Computed values

LAK on r2SCAN geometries predicts that AlN (P63mc) with C on 2.78% of the Al sites (1.3×10²¹ cm⁻³) (periodic array of neutral dopants, at the undoped r2SCAN lattice, site symmetry m, no spin-orbit coupling) (remark: not checked against measurements) has a theoretical mean energy of the second-lowest minority-spin impurity band in the gap (above the valence band edge) of 5.16 eV, a theoretical bottom of the second-lowest minority-spin impurity band in the gap (above the valence band edge) of 5.01 eV, a theoretical top of the second-lowest minority-spin impurity band in the gap (above the valence band edge) of 5.23 eV, a filling of the second-lowest minority-spin impurity band in the gap of 0.0 %, a share on C of the second-lowest minority-spin impurity band in the gap of 47 % and a share on C's neighbors of the second-lowest minority-spin impurity band in the gap of 11 %.
TASK on r2SCAN geometries gives 3C-SiC (F-43m) with Tl on 6.25% of the C sites (3.0×10²¹ cm⁻³) (periodic array of neutral dopants, at the undoped r2SCAN lattice, no spin-orbit coupling) (remark: not checked against measurements; the valence band edge is ill-defined) a theoretical mean energy of the second-lowest minority-spin impurity band in the gap (above the valence band edge) of 1.76 eV, a theoretical bottom of the second-lowest minority-spin impurity band in the gap (above the valence band edge) of 1.31 eV, a theoretical top of the second-lowest minority-spin impurity band in the gap (above the valence band edge) of 2.23 eV, a filling of the second-lowest minority-spin impurity band in the gap of 72 %, a share on Tl of the second-lowest minority-spin impurity band in the gap of 32 % and a share on Tl's neighbors of the second-lowest minority-spin impurity band in the gap of 24 %.